Simulation summary

Within PBE0-D3(BJ) on r²SCAN+rVV10 geometries, the reaction Si-O + HF → Si-F + H-O of one molecule with one Si-O bond in phosphosilicate glass (P/Si molar ratio 0.125, simulated as Si32P4O74) (one representative site, d(Si–O) = 1.61 Å, ∠Si–O–Si = 162°, attacked Si bound to 4 O, leaving O to 2 Si) (remark: barely checked against measurements; the glass is a bond-switching model; probably about 0.2 eV too low, to judge by coupled cluster on molecules; a higher saddle may lie on the way) is found to have an energy of the activated complex relative to the free gas and the bare glass of 1.38 eV and a barrier height from the molecule's lowest-energy configuration adjacent to the bond of 2.01 eV.
The reaction Hf(OiPr)4 → Hf(OiPr)3* + OiPr* (Hf(OiPr)4 = tetraisopropoxohafnium) at a full inhibitor layer of acetic acid (bound by AcOH → C2H3O2* + ½ H2; 7.4 per nm²) on bare W(110) slab (1.48 nm² periodic slab model) was studied in optB88-vdW//r²SCAN+rVV10 (remark: not checked against measurements; from a constrained structure, not a true saddle), where its ETS relative to the separated reactants equals 7.73 eV, its surface reaction barrier starting from the adsorbed state equals 8.89 eV and its shift of the transition-state energy by the inhibitor, inhibited less uninhibited surface, each at its best site equals 10.78 eV.
The reaction [C4H9O3P]H* + MoCl5 → [C4H9O3P]MoCl4* + HCl at a full inhibitor layer of butylphosphonic acid (bound by BuPO3H2 + OH* → PC4H10O3* + H2O; 4.7 per nm²), less one molecule per cell, on amorphous Ta2O5 with 4.7×10¹⁴ OH/cm² (1.27 nm² periodic slab model) was studied in r²SCAN+rVV10 (remark: not checked against measurements; from a constrained structure, not a true saddle; one patch of a glass that a learned potential made; the products lie above the transition state; the reference layer relaxed to a lower form; the slab has a lower form), where its ETS relative to the separated reactants equals -0.75 eV.
Within r²SCAN on r²SCAN+rVV10 geometries, the reaction Si-N + H2O → Si-OH + H-N of one molecule with one Si-N bond in hydrogenated amorphous silicon carbonitride (a-SiCN:H, 21 at.% H, Si46N32C26H28 cell) (one representative bond, d(Si–N) = 1.79 Å, forming ∠Si–N–Si = 115° and 124°, attacked Si bound to 4 N, leaving N to 3 Si) (remark: barely checked against measurements; the glass is a bond-switching model; this glass's gap and easiest reactions may be those of defects; probably about 0.2 eV too low, to judge by coupled cluster on molecules) is found to have an energy of the activated complex relative to the free gas and the bare glass of 2.07 eV.
The reaction O-H* + Hf(MeCp)2Me2 → O-Hf(MeCp)2Me* + CH4 (Hf(MeCp)2Me2 = dimethylbis(methylcyclopentadienyl)hafnium) at a full inhibitor layer of (dimethylamino)trimethylsilane (bound by SiMe3(NMe2) + H* → SiC3H9* + C2H7N; 2.5 per nm²) on amorphous HfO2 with 6.7×10¹⁴ OH/cm² (1.19 nm² periodic slab model) was studied in rev-vdW-DF2//r²SCAN+rVV10 (remark: not checked against measurements; a surface atom is drawn up, over an unknown barrier; an unconfirmed saddle; one patch of a glass that a learned potential made), where its ETS relative to the separated reactants equals 1.68 eV, its surface reaction barrier starting from the adsorbed state equals 2.34 eV and its shift of the transition-state energy by the inhibitor, inhibited less uninhibited surface, each at its best site equals 1.97 eV.
The reaction [C5H4N]* + HfCp(NMe2)3 → NMe2* + [C5H4N]Hf(C5H5)(NMe2)2* (HfCp(NMe2)3 = (cyclopentadienyl)tris(dimethylamido)hafnium) at a full inhibitor layer of pyridine (bound by pyridine → C5H4N* + ½ H2; 4.7 per nm²), less one molecule per cell, on bare Cu(111) slab (1.48 nm² periodic slab model) was studied in optB88-vdW//r²SCAN+rVV10 (remark: not checked against measurements; a surface atom is drawn up, over an unknown barrier; from a constrained structure, not a true saddle), where its ETS relative to the separated reactants equals 1.96 eV and its surface reaction barrier starting from the adsorbed state equals 3.08 eV.
Within optB88-vdW//r²SCAN+rVV10, the reaction [C5H7O2]* + Hf(NMe2)4 → NMe2* + [C5H7O2]Hf(NMe2)3* (Hf(NMe2)4 = tetrakis(dimethylamido)hafnium) at a full inhibitor layer of acetylacetone (enol) (bound by Hacac → C5H7O2* + ½ H2; 2.7 per nm²) on bare Co(0001) (1.47 nm² cell) (remark: not checked against measurements; a higher saddle may lie on the way; an unconfirmed saddle) is found to have an ETS relative to the separated reactants of 1.41 eV and a surface reaction barrier starting from the adsorbed state of 2.31 eV.
Within ωB97M-V//r²SCAN+rVV10, the reaction O-[C3H9Si]* + Hf(MeCp)2Me2 → O-Hf(MeCp)2Me* + [C3H9Si]Me (Hf(MeCp)2Me2 = dimethylbis(methylcyclopentadienyl)hafnium) at a full inhibitor layer of (dimethylamino)trimethylsilane (bound by SiMe3(NMe2) + H* → SiC3H9* + C2H7N; 2.8 per nm²) on amorphous SiO2 with 4.1×10¹⁴ OH/cm² (1.45 nm² periodic slab model) (remark: not checked against measurements; a higher saddle may lie on the way; one patch of a glass that a learned potential made; the slab has a lower form) is found to have an ETS relative to the separated reactants of 2.33 eV and a surface reaction barrier starting from the adsorbed state of 3.07 eV.
The reaction Si-C + H2O → Si-OH + H-C of one molecule with one Si-C bond in amorphous silicon oxycarbide with 9% C and no H (modelled as Si42C10O64) (at one 1.94 Å bond picked for a low transition state, with the attacked Si bonded to 3 O and 1 C, and the leaving C to 4 Si at angles of 106°, 110° and 114° to the bond) was studied in r²SCAN on r²SCAN+rVV10 geometries (remark: barely checked against measurements; the glass is a bond-switching model; probably about 0.2 eV too low, to judge by coupled cluster on molecules), where its energy of the activated complex relative to the free gas and the bare glass equals 0.62 eV and its barrier height from the molecule's lowest-energy configuration adjacent to the bond equals 1.02 eV.
Within rev-vdW-DF2//r²SCAN+rVV10, the reaction [C4H10O3P]H* + Hf(OtBu)4 → [C4H10O3P]Hf(OtBu)3* + tBuOH (Hf(OtBu)4 = tetrakis(tert-butoxo)hafnium) at a full inhibitor layer of butylphosphonic acid (bound by BuPO3H2 → PC4H10O3* + ½ H2; 5.7 per nm²) on bare Ru(0001) slab (1.57 nm² periodic slab model) (remark: not checked against measurements; from a constrained structure, not a true saddle; its electronic state is in doubt; the reference layer relaxed to a lower form) is found to have an ETS relative to the separated reactants of 4.76 eV and a surface reaction barrier starting from the adsorbed state of 5.43 eV.
The reaction [C2H3O2]* + RuCp2 → C5H5* + [C2H3O2]Ru(C5H5) (RuCp2 = bis(cyclopentadienyl)ruthenium) at a full inhibitor layer of acetic acid (bound by AcOH + NH2* → C2H3O2* + NH3; 4.3 per nm²), less one molecule per cell, on a-Si3N4 surface bearing 4.3 NH2 groups and 4.3 NH groups per nm² (1.16 nm² periodic slab model) was studied in ωB97M-V//r²SCAN+rVV10 (remark: not checked against measurements; from a constrained structure, not a true saddle; its edge-sharing tetrahedra may be unusually reactive; one patch of a glass that a learned potential made; the slab has a lower form), where its ETS relative to the separated reactants equals 4.09 eV and its surface reaction barrier starting from the adsorbed state equals 5.08 eV.
Within rev-vdW-DF2//r²SCAN+rVV10, the reaction [C4H9O3P]H* + MoCl5 → [C4H9O3P]MoCl4* + HCl at a full inhibitor layer of butylphosphonic acid (bound by BuPO3H2 → PC4H10O3* + ½ H2; 5.9 per nm²) on bare Mo(110) slab (1.54 nm² periodic slab model) (remark: not checked against measurements; from a constrained structure, not a true saddle) is found to have an ETS relative to the separated reactants of 3.82 eV.